Computed values

At the r2SCAN+U shifted to the HSE06 gap level, GdAg2CrO4 (space group P-3m1, #164) shows a n⊥c (λ = 589 nm) of 2.41 and a refractive index at 589 nm for light polarized along c of 2.25.

According to r2SCAN+rVV10, La2PdAs2 (space group P63/mmc, #194) has a mean atomic volume of 25.1 Å³ per atom.

According to r2SCAN shifted to the HSE06 gap, Zr2N2Se (space group P63/mmc, #194) has a calculated absorption onset energy minus bandgap of 1.92 eV, an optical absorption edge at 10 μm⁻¹ (direct transitions only) of 3.25 eV, a direct absorption coefficient at 589 nm of 0.00 per μm and an ideal solar cell efficiency for a 0.5 μm thick absorber with direct absorption only of 1.3 %.

According to DFT (r2SCAN), KUTaO6 (space group Imma, #74) has an average electron effective mass of 28.00 m_e.

At the DFT (r2SCAN) level, YAu2(SO4)4 (space group C2/m, #12) shows a NV (300 K) of 1.5e+20 cm^-3, an E(VB) − E(VB−1) in the spin channel of the valence-band maximum of 1.49 eV and an absolute energy difference between the majority- and minority-spin VBMs of 1.52 eV.

According to DFT (r2SCAN), Na3Tl3HgBr8 (space group R-3m, #166) has a r2SCAN band gap without spin-orbit coupling of 2.11 eV.

According to hybrid DFT (HSE06), Sr2CaTi3O9 (space group P4/mmm, #123) has a calculated smallest valence-to-conduction band separation at the same k-point of 3.78 eV and a calculated Eg (with SOC) of 3.33 eV.

At the DFT (r2SCAN) level, YScNi2Ga2 (space group P-3m1) shows an average interband ε₂ between 800 and 2500 nm of 29.

At the r2SCAN+U level, Mg14FeVO16 (space group Pmmm) shows a net spin moment of 0.00 μB per atom.

According to DFT (r2SCAN), Ba2Pt6GeSb (space group R-3m, #166) has an average interband ε₂ between 800 and 2500 nm of 25.

According to DFT (r2SCAN), the 99Ru Mössbauer effect in RuRhCuGe (space group F-43m, #216) has a δIS (Ru, rel. to Ru metal) of -0.61 mm/s and a Mössbauer quadrupole coupling of ruthenium of 0.00 mm/s.

According to r2SCAN+rVV10, SrAgBi2 (space group P4/nmm, #129) has a mean Sr Bader volume of 19.8 Å3, a mean Ag Bader volume of 22.5 Å3 and a mean Bi Bader volume of 36.9 Å3.